DFT results

Within PBE0-D3(BJ)//ωB97X-D3(BJ), the gas-phase dissociative ionization e⁻ + GaHF → GaF + H⁺ + 2 e⁻ (remark: not checked against measurements) is found to have a minimum energy thermochemically required for the reaction at 0 K of 14.49 eV. the gas-phase dissociative ionization e⁻ + Ru(MeCp) → Ru⁺ + MeCp + 2 e⁻ was studied in PBE0-D3(BJ)//ωB97X-D3(BJ) (remark: not checked against measurements; an atom's spin-orbit lowering may be too small), where its minimum energy thermochemically required for the reaction at 0 K equals 10.34 eV. Within ωB97M-V//ωB97X-D3(BJ), the gas-phase dissociative ionization e⁻ + GaBr3(thf) → GaBr3 + THF⁺ + 2 e⁻ (thf: tetrahydrofuran) (remark: not checked against measurements) is found to have a minimum energy thermochemically required for the reaction at 0 K of 10.39 eV. the gas-phase dissociative ionization e⁻ + Cu(OEt) → Cu + OEt⁺ (rearranged) + 2 e⁻ was studied in ωB97M-V//ωB97X-D3(BJ) (remark: not checked against measurements), where its minimum energy thermochemically required for the reaction at 0 K equals 8.76 eV. Within r2SCAN-D4//ωB97X-D3(BJ), the gas-phase dissociative electron attachment e⁻ + Cp → C5H4 (SMILES [C]1C=CC=C1) + H⁻ (parent molecule: cyclopentadienyl radical) (remark: not checked against measurements) is found to have a minimum energy thermochemically required for the reaction at 0 K of 3.97 eV. Within B2GP-PLYP-D3(BJ)//ωB97X-D3(BJ), the gas-phase ion-pair formation e⁻ + SbH2(NMe2) → SbH(NMe2)⁺ + H⁻ + e⁻ (remark: not checked against measurements) is found to have a minimum energy thermochemically required for the reaction at 0 K of 8.68 eV. Within CCSD(T)//ωB97X-D3(BJ), the process RuCl2(CO)(g) + e⁻ → RuCl(CO)(g) + Cl⁺(g) + 2e⁻ (remark: not checked against measurements; a ground state's spin is unsure) is found to have a minimum energy thermochemically required for the reaction at 0 K of 16.23 eV. the gas-phase dissociative ionization e⁻ + InMe2(CF3) → InMe(CF3)⁺ + CH3 + 2 e⁻ was studied in r2SCAN-D4//ωB97X-D3(BJ) (remark: not checked against measurements), where its minimum energy thermochemically required for the reaction at 0 K equals 9.21 eV. Within PBE0-D3(BJ)//ωB97X-D3(BJ), the gas-phase dissociative ionization e⁻ + BCl2(OMe) → BCl(OMe) + Cl⁺ + 2 e⁻ (remark: not checked against measurements) is found to have a minimum energy thermochemically required for the reaction at 0 K of 18.05 eV. Within ωB97M-V//ωB97X-D3(BJ), the gas-phase dissociative ionization e⁻ + LaCp → La⁺ + Cp + 2 e⁻ (remark: not checked against measurements; a ground state's spin is unsure; spin-contaminated; an atom's spin-orbit lowering may be too small) is found to have a minimum energy thermochemically required for the reaction at 0 K of 9.58 eV. Within B2GP-PLYP-D3(BJ)//ωB97X-D3(BJ), the loss of Cl⁻ from LaFCl<sub>2</sub> on gas-phase electron attachment to leave neutral LaFCl (remark: not checked against measurements) is found to have a minimum energy thermochemically required for the reaction at 0 K of 1.77 eV. the gas-phase dissociative electron attachment e⁻ + Ir(allyl)2 → Ir(allyl) + allyl⁻ was studied in PBE0-D3(BJ)//ωB97X-D3(BJ) (remark: not checked against measurements), where its minimum energy thermochemically required for the reaction at 0 K equals 3.23 eV. the gas-phase dissociative ionization e⁻ + Nb(NEt2) → Nb⁺ + NEt2 + 2 e⁻ was studied in B2GP-PLYP-D3(BJ)//ωB97X-D3(BJ) (remark: not checked against measurements; an atom's spin-orbit lowering may be too small), where its minimum energy thermochemically required for the reaction at 0 K equals 10.22 eV. Within PBE0-D3(BJ)//ωB97X-D3(BJ), the gas-phase ion-pair formation e⁻ + AsCl2(SMe) → AsCl(SMe)⁺ + Cl⁻ + e⁻ (remark: not checked against measurements) is found to have a minimum energy thermochemically required for the reaction at 0 K of 7.28 eV. the gas-phase dissociative ionization e⁻ + GaH2(NHMe) → GaH(NHMe)⁺ + H + 2 e⁻ was studied in CCSD(T)//ωB97X-D3(BJ) (remark: not checked against measurements), where its minimum energy thermochemically required for the reaction at 0 K equals 10.18 eV. Within r2SCAN-D4//ωB97X-D3(BJ), ion-pair production in the gas phase (e + NiCl<sub>2</sub>(NH<sub>3</sub>) → NH<sub>3</sub>⁺ + NiCl<sub>2</sub>⁻ + e) (remark: not checked against measurements) is found to have a minimum energy thermochemically required for the reaction at 0 K of 8.47 eV. Within PBE0-D3(BJ)//ωB97X-D3(BJ), the gas-phase ion-pair formation e⁻ + Ga(C5Me5)Me → Ga(C5Me5)⁺ + CH3⁻ + e⁻ (remark: not checked against measurements; a structure keeps a stray imaginary mode) is found to have a minimum energy thermochemically required for the reaction at 0 K of 7.51 eV. the gas-phase DI process e⁻ + CF<sub>3</sub>CHO → 2e⁻ + CF<sub>3</sub>⁺ + HCO (parent molecule: trifluoroacetaldehyde) was studied in ωB97M-V//ωB97X-D3(BJ), where its minimum energy thermochemically required for the reaction at 0 K equals 12.46 eV. the gas-phase dissociative electron attachment e⁻ + SiMe2(OSiMe3)2 → (CH3)2SiOSi(CH3)2OSi(CH3)3⁻ (rearranged) + CH3 (parent molecule: octamethyltrisiloxane) was studied in B2GP-PLYP-D3(BJ)//ωB97X-D3(BJ) (remark: not checked against measurements), where its minimum energy thermochemically required for the reaction at 0 K equals 2.92 eV. the gas-phase ion-pair formation e⁻ + AuCl(CNMe) → Au(CNMe)⁺ + Cl⁻ + e⁻ (CNMe: methyl isocyanide) was studied in CCSD(T)//ωB97X-D3(BJ) (remark: not checked against measurements), where its minimum energy thermochemically required for the reaction at 0 K equals 7.55 eV. Within r2SCAN-D4//ωB97X-D3(BJ), the gas-phase electron-impact dissociative ionization e + CHF=CF → F⁺ + C<sub>2</sub>HF + 2e (parent molecule: 1,2-difluorovinyl radical) (remark: not checked against measurements) is found to have a minimum energy thermochemically required for the reaction at 0 K of 20.24 eV. the gas-phase dissociative electron attachment e⁻ + Se(NEtMe)(OH) → Se(NEtMe)⁻ + OH was studied in PBE0-D3(BJ)//ωB97X-D3(BJ) (remark: not checked against measurements), where its minimum energy thermochemically required for the reaction at 0 K equals 1.13 eV. Within ωB97M-V//ωB97X-D3(BJ), the gas-phase dissociative ionization e⁻ + SnH2(vinyl) → SnH(vinyl)⁺ (rearranged) + H + 2 e⁻ (remark: not checked against measurements) is found to have a minimum energy thermochemically required for the reaction at 0 K of 8.52 eV. the gas-phase dissociative ionization e⁻ + PH(NHMe)2 → PH(NHMe)⁺ + NHMe + 2 e⁻ was studied in PBE0-D3(BJ)//ωB97X-D3(BJ) (remark: not checked against measurements), where its minimum energy thermochemically required for the reaction at 0 K equals 10.09 eV. the gas-phase electron–InFBr<sub>2</sub> collision process yielding the InBr<sub>2</sub>⁺ fragment ion, a neutral F atom and 2 free electrons was studied in B2GP-PLYP-D3(BJ)//ωB97X-D3(BJ) (remark: not checked against measurements), where its minimum energy thermochemically required for the reaction at 0 K equals 12.19 eV. the gas-phase dissociative electron attachment e⁻ + TiCl2(OMe)2 → TiCl2(OMe) + OCH3⁻ was studied in B2GP-PLYP-D3(BJ)//ωB97X-D3(BJ) (remark: not checked against measurements), where its minimum energy thermochemically required for the reaction at 0 K equals 2.69 eV. Within CCSD(T)//ωB97X-D3(BJ), the gas-phase ion-pair formation e⁻ + PH2I → PH2⁺ + I⁻ + e⁻ (remark: not checked against measurements) is found to have a minimum energy thermochemically required for the reaction at 0 K of 8.91 eV. Within CCSD(T)//ωB97X-D3(BJ), the gas-phase dissociative ionization e⁻ + ZrCpBr → ZrCp + Br⁺ + 2 e⁻ (remark: not checked against measurements; a ground state's spin is unsure) is found to have a minimum energy thermochemically required for the reaction at 0 K of 16.71 eV. Within ωB97M-V//ωB97X-D3(BJ), the gas-phase dissociative electron attachment e⁻ + TaCl5(AsH3) → TaCl5⁻ + AsH3 (remark: not checked against measurements; far from the other functionals) is found to have a minimum energy thermochemically required for the reaction at 0 K of -2.27 eV. Within CCSD(T)//ωB97X-D3(BJ), the gas-phase electron–RuBr(CO)<sub>3</sub> collision process yielding the Ru(CO)<sub>3</sub>⁺ fragment ion, a neutral Br atom and 2 free electrons (remark: not checked against measurements) is found to have a minimum energy thermochemically required for the reaction at 0 K of 10.49 eV. Within B2GP-PLYP-D3(BJ)//ωB97X-D3(BJ), the gas-phase dissociative electron attachment e⁻ + BCl2(NEtMe) → BCl2 + NEtMe⁻ (remark: not checked against measurements) is found to have a minimum energy thermochemically required for the reaction at 0 K of 4.75 eV. Within PBE0-D3(BJ)//ωB97X-D3(BJ), the gas-phase dissociative ionization e⁻ + GeH2(vinyl) → GeH2⁺ (as loosely held pieces) + C2H3 + 2 e⁻ (remark: not checked against measurements) is found to have a minimum energy thermochemically required for the reaction at 0 K of 11.43 eV.